DFT results

compound, symmetry, method, average Ta-site bond length (6 nearest neighbors) [Å]
SrTaP2O8, "C2/m, monoclinic", DFT (r2SCAN), 2.037
ordered Ta0.25Nb0.75S2, "C2/m, monoclinic", r2SCAN+D3(BJ), 2.459
Ta2CdCl6, "C2/m, monoclinic", rVV10, 2.521
Ta2O3, "C2/c, monoclinic", DFT-PBEsol, 2.140